We ran PBE+D3(BJ) on Sn2S3Se (No. 8) and found that its configurational energy relative to the ordered Cm structure containing 38% unlike pairs is 4.065 meV atom⁻¹.